At the r2SCAN meta-GGA level, tetragonal MgAl₂O₄ (magnesium aluminum oxide) (No. 141) shows a shear elastic modulus of 121 GPa and an E-modulus of 300 GPa. Experiment gives MgAl2O4 (spinel, Fd-3m) a shear modulus of 108.5 GPa (298 K, isotropic average) and a Young's modulus of 260 GPa (typical, dense ceramic).